According to DFT-r2SCAN, orthorhombic Ru2Ir2PtB5 [Imm2] has a density ρ of 13.09 g/cm3, an energy above the convex hull of competing phases of 29 meV atom⁻¹, a cohesive energy per atom of 6.64 eV atom⁻¹ and a density of states at the Fermi energy of 0.45 per eV per atom.